Calculated properties

Task: estimate the r²SCAN result for HgHf(BO$_3$)$_2$ in R-3.
Answer: compression modulus 139 GPa

Task: estimate the r²SCAN result for Mg2ZnF6 in P321.
Answer: compression modulus 102 GPa

Q: What does r²SCAN give for ThMn$_2$B$_6$ in Immm?
A: The compression modulus is 208 GPa.

Q: What does r²SCAN give for DyRh3B2 in P6/mmm?
A: The compression modulus is 228 GPa.

Task: estimate the r²SCAN result for Ni$_4$BeB$_4$ in C2/m.
Answer: compression modulus 255 GPa

Task: estimate the r²SCAN result for Sc$_2$Zr$_{12}$Ni$_{10}$Cu$_{41}$ in P-6.
Answer: compression modulus 154 GPa

Q: What does r²SCAN give for Li$_2$SrGeO$_4$ in Pmn2$_1$?
A: The compression modulus is 85 GPa.

Q: What does GGA-PBEsol give for CaIrSb in F-43m?
A: The compression modulus is 94 GPa.

Task: estimate the r²SCAN result for MAX-phase Zr$_2$InN.
Answer: compression modulus 143 GPa

Task: estimate the r²SCAN result for Ba$_2$CePtO$_6$ in Fm-3m.
Answer: compression modulus 153 GPa

Q: What does r²SCAN give for Na$_3$AgIn$_2$ in Fd-3m?
A: The compression modulus is 25 GPa.

Q: What does r²SCAN give for K3GeClF6 in P63mc?
A: The compression modulus is 24 GPa.

Q: What does GGA-PBEsol give for CaSn in P4/mmm?
A: The compression modulus is 44 GPa.

Q: What does r²SCAN+rVV10 give for RbSrPSe2S2 in Pnma?
A: The compression modulus is 26 GPa.

Task: estimate the r²SCAN+U result for MnF$_4$ in P4$_3$2$_1$2.
Answer: compression modulus 2 GPa

Task: estimate the r²SCAN+U result for Ca$_2$MgMoO$_6$ in P2$_1$/c.
Answer: compression modulus 149 GPa

Q: What does r²SCAN give for K$_2$Ta$_4$O$_{11}$ in R-3c?
A: The compression modulus is 189 GPa.

Q: What does r²SCAN give for Ca$_2$HoSbO$_6$ in Pc?
A: The compression modulus is 133 GPa.

Q: What does r²SCAN give for rock-salt TbS?
A: The compression modulus is 104 GPa.

Task: estimate the r²SCAN result for Pa$_2$C$_2$O in P-3m1.
Answer: compression modulus 170 GPa

Task: estimate the r²SCAN+rVV10 result for CsSbS$_2$ in Cm.
Answer: compression modulus 27 GPa

Task: estimate the r²SCAN result for Ca$_2$AcSbO$_6$ in Pc.
Answer: compression modulus 131 GPa

Task: estimate the r²SCAN+U result for K2NiF4 in I4/mmm.
Answer: compression modulus 55 GPa
As measured, it has a bulk modulus of 56.3 GPa (powder, 298 K, high-pressure XRD).

Q: What does GGA-PBEsol give for Mg5InGa in P4/mmm?
A: The compression modulus is 44 GPa.